According to PBEsol on HSE06 geometries, a substitutional Al dopant next to a Co interstitial in silicon-I (charge 0, spin 1, about C3v symmetry, nucleus: Si with 4 Si at 2.35 to 2.36 Å, 4.58 Å from the atom with the most spin, mean of 3 alike) (remark: the isotropic part lacks core polarization) has a Fermi-contact hyperfine coupling a for silicon-29 of -2.74 MHz and an axial spin-dipolar term b of the ²⁹Si A-tensor (A∥ = a_iso + 2b) of -0.70 MHz.